DFT results

| Formula | Space group | Theory | Result |
|---|---|---|---|
| cubic W2Ru6B | Fm-3m | r2SCAN meta-GGA | mean net atomic charge of W from Bader analysis 0.95 e; mean net atomic charge of Ru from Bader analysis -0.32 e; mean net atomic charge of B from Bader analysis 0.00 e |
| monoclinic Sc2Se | C2/m | r2SCAN meta-GGA | mean net atomic charge of Sc from Bader analysis 0.83 e; mean net atomic charge of Se from Bader analysis -1.65 e |
| triclinic CsZnBP2O8 | P-1 | r2SCAN meta-GGA | mean net atomic charge of Cs from Bader analysis 0.93 e; mean net atomic charge of Zn from Bader analysis 1.40 e; mean net atomic charge of B from Bader analysis 2.46 e; mean net atomic charge of P from Bader analysis 3.89 e; mean net atomic charge of O from Bader analysis -1.57 e |
| Cu3Au4 | C2/m | r2SCAN meta-GGA | mean net atomic charge of Cu from Bader analysis 0.34 e; mean net atomic charge of Au from Bader analysis -0.25 e |
| orthorhombic SeF4 | P212121 | r²SCAN+rVV10 | mean net atomic charge of Se from Bader analysis 2.49 e; mean net atomic charge of F from Bader analysis -0.62 e |
| rhombohedral Co3AuSb12 | R-3 | r²SCAN+rVV10 | mean net atomic charge of Co from Bader analysis -0.22 e; mean net atomic charge of Au from Bader analysis -0.71 e; mean net atomic charge of Sb from Bader analysis 0.11 e |
| monoclinic Y4CoIr | C2/c | r2SCAN meta-GGA | mean net atomic charge of Y from Bader analysis 1.31 e; mean net atomic charge of Co from Bader analysis -2.19 e; mean net atomic charge of Ir from Bader analysis -3.04 e |
| Ti5Al2C3 MAX phase | - | r2SCAN meta-GGA | mean net atomic charge of Ti from Bader analysis 1.52 e; mean net atomic charge of Al from Bader analysis -0.82 e; mean net atomic charge of C from Bader analysis -1.99 e |
| Cs4Ag3CuF12 | Im-3m | r²SCAN+U | mean net atomic charge of Cs from Bader analysis 0.92 e; mean net atomic charge of Ag from Bader analysis 1.11 e; mean net atomic charge of Cu from Bader analysis 1.68 e; mean net atomic charge of F from Bader analysis -0.73 e |
| orthorhombic PrCoAl4 | Pmma | r2SCAN meta-GGA | mean net atomic charge of Pr from Bader analysis 1.24 e; mean net atomic charge of Co from Bader analysis -4.24 e; mean net atomic charge of Al from Bader analysis 0.75 e |
| rhombohedral ZrBr | R-3m | r²SCAN+rVV10 | mean net atomic charge of Zr from Bader analysis 0.68 e; mean net atomic charge of Br from Bader analysis -0.68 e |
| Ta4Nb3Sn | P4/mmm | r2SCAN meta-GGA | mean net atomic charge of Ta from Bader analysis 0.09 e; mean net atomic charge of Nb from Bader analysis 0.15 e; mean net atomic charge of Sn from Bader analysis -0.84 e |